Calculated properties

CsSmCdSe3 (Cmcm)
functional: r²SCAN+rVV10 shifted to the HSE06 gap
refractive index at long wavelengths: 2.32
electronic permittivity: 5.39
refractive index at 589 nm: 2.47
birefringence at long wavelengths: 0.118
birefringence at 589 nm: 0.153
Abbe number: 11

La3CuGeSe7 (P63)
functional: r²SCAN+rVV10 shifted to the HSE06 gap
refractive index at long wavelengths: 2.75
electronic permittivity: 7.56
refractive index at 589 nm: 3.02
birefringence at long wavelengths: 0.067
birefringence at 589 nm: 0.100
onset of direct absorption at 1 per μm: 2.51 eV

Ag2InGaTe2Se2 (C2)
functional: r²SCAN+rVV10 shifted to the HSE06 gap
refractive index at long wavelengths: 2.88
electronic permittivity: 8.27
refractive index at 589 nm: 3.23
birefringence at long wavelengths: 0.022
birefringence at 589 nm: 0.064
onset of direct absorption at 1 per μm: 1.21 eV

Re4Sr7O19 (C2/m, No. 12)
functional: r²SCAN shifted to the HSE06 gap
refractive index at long wavelengths: 3.35
electronic permittivity: 11.2
refractive index at 589 nm: 0.80
birefringence at long wavelengths: 1.020
birefringence at 589 nm: 0.895
onset of direct absorption at 1 per μm: 1.18 eV

Ba4SbPO (I4mm, No. 107)
functional: r²SCAN+rVV10 shifted to the HSE06 gap
refractive index at long wavelengths: 2.75
electronic permittivity: 7.54
refractive index at 589 nm: 3.18
birefringence at long wavelengths: 0.024
birefringence at 589 nm: 0.374
onset of direct absorption at 1 per μm: 1.23 eV

RbLi2VSe4 (I-42m)
functional: r²SCAN+rVV10 shifted to the HSE06 gap
refractive index at long wavelengths: 2.47
electronic permittivity: 6.12
refractive index at 589 nm: 3.18
birefringence at long wavelengths: 0.040
birefringence at 589 nm: 0.017
onset of direct absorption at 1 per μm: 1.85 eV

Ag6OF4 (Cc)
functional: r²SCAN shifted to the HSE06 gap
refractive index at long wavelengths: 2.48
electronic permittivity: 6.13
refractive index at 589 nm: 2.76
birefringence at long wavelengths: 0.333
birefringence at 589 nm: 0.506
onset of direct absorption at 1 per μm: 1.27 eV

Tl2PbTcBr8 (P2/m)
functional: r²SCAN+rVV10 shifted to the HSE06 gap
refractive index at long wavelengths: 2.32
electronic permittivity: 5.38
refractive index at 589 nm: 2.87
birefringence at long wavelengths: 0.267
birefringence at 589 nm: 0.639
onset of direct absorption at 1 per μm: 1.85 eV

SnHfO4 (I-4m2, No. 119)
functional: r²SCAN shifted to the HSE06 gap
refractive index at long wavelengths: 1.89
electronic permittivity: 3.57
refractive index at 589 nm: 1.92
birefringence at long wavelengths: 0.019
birefringence at 589 nm: 0.019
Abbe number: 42

Ca8P5Cl (I-4, No. 82)
functional: r²SCAN shifted to the HSE06 gap
refractive index at long wavelengths: 2.66
electronic permittivity: 7.07
refractive index at 589 nm: 3.03
birefringence at long wavelengths: 0.035
birefringence at 589 nm: 0.069
onset of direct absorption at 1 per μm: 2.57 eV

La2BiAs3 (Imm2)
functional: r²SCAN+rVV10 shifted to the HSE06 gap
refractive index at long wavelengths: 4.68
electronic permittivity: 21.9
refractive index at 589 nm: 4.47
birefringence at long wavelengths: 1.344
birefringence at 589 nm: 1.383
onset of direct absorption at 1 per μm: 0.63 eV

AmHf(BO3)2 (R-3c)
functional: r²SCAN shifted to the HSE06 gap
refractive index at long wavelengths: 1.93
electronic permittivity: 3.74
refractive index at 589 nm: 2.04
birefringence at long wavelengths: 0.021
birefringence at 589 nm: 0.017
onset of direct absorption at 1 per μm: 2.72 eV